Computed values

GaSiO3 in P-31m / r²SCAN with spin–orbit coupling / valence spin splitting 0.00 meV / valence spin splitting coefficient α 0.00 eV Å / conduction spin splitting 0.00 meV / conduction spin splitting coefficient α 0.00 eV Å
C₉H₈N₄ in P2₁ / r²SCAN with spin–orbit coupling / valence spin splitting 0.00 meV / conduction spin splitting 0.00 meV
C14H18BrNOS in P21 / r²SCAN with spin–orbit coupling / valence spin splitting 3 meV / conduction spin splitting 0.00 meV
Li₂(NH₃)₈Te₂ in P1̄ / r²SCAN with spin–orbit coupling / valence spin splitting 0.00 meV / valence spin splitting coefficient α 0.00 eV Å / conduction spin splitting 0.00 meV / conduction spin splitting coefficient α 0.00 eV Å
Na₂LaBiS₄ in P2/m / r²SCAN with spin–orbit coupling / valence spin splitting 0.00 meV / valence spin splitting coefficient α 0.00 eV Å / conduction spin splitting 0.00 meV / conduction spin splitting coefficient α 0.00 eV Å
C6H14ClNO5 in P21 / r²SCAN with spin–orbit coupling / valence spin splitting 2 meV / conduction spin splitting 0.00 meV
C22H8F14N2O4 in P-1 / r²SCAN with spin–orbit coupling / valence spin splitting 0.00 meV / valence spin splitting coefficient α 0.00 eV Å / conduction spin splitting 0.00 meV / conduction spin splitting coefficient α 0.00 eV Å
C₁₀H₁₀N₂S₆Zn in C2/c / r²SCAN with spin–orbit coupling / valence spin splitting 0.00 meV / valence spin splitting coefficient α 0.00 eV Å / conduction spin splitting 0.00 meV / conduction spin splitting coefficient α 0.00 eV Å
Na₂AgPaS₄ in P2/m / r²SCAN with spin–orbit coupling / valence spin splitting 0.00 meV / valence spin splitting coefficient α 0.00 eV Å / conduction spin splitting 0.00 meV / conduction spin splitting coefficient α 0.00 eV Å
BiMg₂O₂(PO₄) in Cmcm / r²SCAN with spin–orbit coupling / valence spin splitting 0.00 meV / valence spin splitting coefficient α 0.00 eV Å / conduction spin splitting 0.00 meV / conduction spin splitting coefficient α 0.00 eV Å
CsY5S8 in C2/m / r²SCAN with spin–orbit coupling / valence spin splitting 0.00 meV / valence spin splitting coefficient α 0.00 eV Å / conduction spin splitting 0.00 meV / conduction spin splitting coefficient α 0.00 eV Å
C6H3N2SBr in P-1 / r²SCAN with spin–orbit coupling / valence spin splitting 0.00 meV / valence spin splitting coefficient α 0.00 eV Å / conduction spin splitting 0.00 meV / conduction spin splitting coefficient α 0.00 eV Å
Na₂Cu₂ThS₄ in C2/m / r²SCAN with spin–orbit coupling / valence spin splitting 0.00 meV / valence spin splitting coefficient α 0.00 eV Å / conduction spin splitting 0.00 meV / conduction spin splitting coefficient α 0.00 eV Å
Tl₃ZnCl₅ in I4/mcm / r²SCAN with spin–orbit coupling / valence spin splitting 0.00 meV / valence spin splitting coefficient α 0.00 eV Å / conduction spin splitting 0.00 meV / conduction spin splitting coefficient α 0.00 eV Å
Cs₂Cd₂AsP in P4mm / r²SCAN with spin–orbit coupling / valence spin splitting 0.00 meV / conduction spin splitting 0.00 meV
C8H6N4O2 in P21/c / r²SCAN with spin–orbit coupling / valence spin splitting 0.00 meV / valence spin splitting coefficient α 0.00 eV Å / conduction spin splitting 0.00 meV / conduction spin splitting coefficient α 0.00 eV Å
RbP4N7 in Pnma / r²SCAN with spin–orbit coupling / valence spin splitting 0.00 meV / valence spin splitting coefficient α 0.00 eV Å / conduction spin splitting 0.00 meV / conduction spin splitting coefficient α 0.00 eV Å
Y₂GeI₂ in R3̄m / r²SCAN with spin–orbit coupling / valence spin splitting 0.00 meV / valence spin splitting coefficient α 0.00 eV Å / conduction spin splitting 0.00 meV / conduction spin splitting coefficient α 0.00 eV Å
AgP₁₀ in P1̄ / r²SCAN with spin–orbit coupling / valence spin splitting 0.00 meV / valence spin splitting coefficient α 0.00 eV Å / conduction spin splitting 0.00 meV / conduction spin splitting coefficient α 0.00 eV Å
C₁₃H₉N₃O₆S₄ in P1̄ / r²SCAN with spin–orbit coupling / valence spin splitting 0.00 meV / valence spin splitting coefficient α 0.00 eV Å / conduction spin splitting 0.00 meV / conduction spin splitting coefficient α 0.00 eV Å
Ca₈As₅Cl in I4̄ / r²SCAN with spin–orbit coupling / valence spin splitting 0.00 meV / conduction spin splitting 0.00 meV
Li₂Sn(OH)₆·2H₂O in P2₁/c / r²SCAN with spin–orbit coupling / valence spin splitting 0.00 meV / valence spin splitting coefficient α 0.00 eV Å / conduction spin splitting 0.00 meV / conduction spin splitting coefficient α 0.00 eV Å
BaCu₂GeS₄ in I222 / r²SCAN with spin–orbit coupling / valence spin splitting 0.00 meV / valence spin splitting coefficient α 0.06 eV Å / conduction spin splitting 0.00 meV
KNaHg₂Br₆ in R3̄ / r²SCAN with spin–orbit coupling / valence spin splitting 0.00 meV / valence spin splitting coefficient α 0.00 eV Å / conduction spin splitting 0.00 meV / conduction spin splitting coefficient α 0.00 eV Å